{"compound": "InGaZnO4 (amorphous, quench rate = 270 K/ps)", "system": "O atom (bonded to 4 Zn; 3.16 Å from the defect) at interstitial H (charge -1; as a hydroxyl; nearest metals Zn at 2.5 Å, Ga at 2.6 Å, Zn at 2.6 Å, Ga at 2.8 Å and In at 2.8 Å)", "method": "LAK on r²SCAN geometries", "remark": "such values missed their lab check; a learned potential made the glass; it may ionize in a larger cell; metals trap two of the electrons, and in HSE06 such forms are almost never as stable as charge +1", "¹⁷O QCC (C_Q) [MHz]": -2.43}